Calculated properties

a vacuum-separated ZrO₂ (100) slab containing 6 cation planes and constructed from the non-centrosymmetric orthorhombic structure (space group Pca2_1) (polar axis c, 1×2 cell, bare, 1 Y for Zr and 1 interstitial H per 51 Å² cell, dopants in the second cation layer) was studied in r2SCAN on r2SCAN+rVV10 geometries (remark: not checked against measurements; the doped film is only metastable; includes a move of the H to the surface), where its doping energy with bixbyite Y₂O₃ and H₂O as reservoirs and monoclinic ZrO₂ as product phase equals -0.762 eV per Y and its vacuum-level step change ΔΔE_vac (doped minus undoped, dopant side minus opposite side) equals -1.39 eV.
an unsupported (-111) nanosheet comprising 6 cationic layers of m-Hf₀.₅Zr₀.₅O₂ (P21/c) (Hf and Zr in alternate planes, 2×1 cell, bare, doped with 2 Y for Hf and 1 O vacancy per 88 Å² cell, dopants in the outermost cation layer) was studied in r2SCAN+rVV10 (remark: not checked against measurements), where its dissolution energy of bixbyite Y₂O₃ with displaced host cations forming monoclinic HfO₂ equals -0.437 eV per Y and its vacuum-level step change ΔΔE_vac (doped minus undoped, dopant side minus opposite side) equals -0.53 eV.